First-principles data

DFT-PBEsol run on calcium ruthenium trioxide(11-20) surface (space group R-3c, rhombohedral), 8.2 Å slab finished: mean nearest-neighbour (NN) spacing = 2.003 angstrom, film thickness (nucleus to nucleus) = 7.474 angstrom, shortest interatomic distance = 1.857 angstrom
DFT-PBEsol run on Co4Ga3Ge(110) surface (space group P4/mmm, tetragonal), 6.0 Å slab finished: mean nearest-neighbour (NN) spacing = 2.408 angstrom, film thickness (nucleus to nucleus) = 4.475 angstrom, shortest interatomic distance = 2.322 angstrom
DFT-r2SCAN run on LaScGa2(110) surface (space group Fm-3m, cubic), 7.5 Å slab finished: mean nearest-neighbour (NN) spacing = 2.979 angstrom, film thickness (nucleus to nucleus) = 5.635 angstrom, shortest interatomic distance = 2.878 angstrom
DFT-r2SCAN run on Ti2Al3(110) surface (space group P4/m, tetragonal), 13.3 Å slab finished: mean nearest-neighbour (NN) spacing = 2.722 angstrom, film thickness (nucleus to nucleus) = 12.38 angstrom, shortest interatomic distance = 2.680 angstrom